## second intermediate in the aqueous cleavage of the Si-O bond of Si(OH)-O at a corner of the prism Si6O9, on the edge between its two triangles, whose other corners bear H (a cluster model of SiO2) by water, 3 further explicit waters, in pure water, associative path; at this point: adduct
B3LYP-D4/C-PCM results
Si–O distance to the leaving group: 1.689 angstrom

## the reactant complex of the gas-phase reaction Si(OCH3)3(CH2CH2CH3) + Si(OH)(CH3)(OSiH3)2 → Si(CH3)(OSiH3)2(OSi(OCH3)2(CH2CH2CH3)) + CH3OH, singlet; second reactant: a molecular model of a silanol beside a methyl; surface modeled: a low-k organosilicate
ωB97X-D3(BJ) results
scissile Si–O bond distance: 1.65 angstrom
Si–O Mayer BO (bond cleaved in the reaction): 1.07
scissile H–O bond distance: 0.97 angstrom
H–O Mayer BO (bond cleaved in the reaction): 0.89
Si-O bond distance (bond that forms during the reaction): 3.77 angstrom
MBO of the Si–O bond that forms in the reaction: 0.00